DFT results

Formula  Space group  System  Method  Remark  Result  expt.
CdSiSb2  P4/mmm  constrained to the ZnSiSb2 lattice  DFT (PBE)  -  calculated band-gap energy 0.00 eV  -
MnGeO3 ilmenite  -  [0001] axis strained uniaxially by +1%  DFT (PBEsol)  -  unit-cell parameter a 5.008 Å; unit cell dimension c 14.52 Å; theoretical density 5.545 g/cc; nearest-neighbor distance averaged over all atoms 1.929 Å; shortest O–neighbor distance in the first coordination shell 1.892 Å; largest O–ligand distance in the first coordination shell 2.078 Å  MnGeO3 (ilmenite, R-3): a = 5.015 Å (high-pressure phase); unstrained MnGeO3 (orthopyroxene, Pbca): density 4.777 g/cm³ (calculated from lattice constants, X-ray diffraction)
InGaNSb  P3m1  (0001) in-plane biaxial strain of +1%, no out-of-plane cell relaxation  PET-OMat-S (machine-learned potential)  -  E_strain 2.049 meV atom⁻¹; mean in-plane normal stress in the tension-positive convention 1.392 GPa  -
Cd3InScO6  R3m  -  SevenNet-l3i5 (machine-learned potential)  without LO-TO splitting  maximum zone-center phonon frequency (no LO-TO splitting) 561 cm⁻¹  -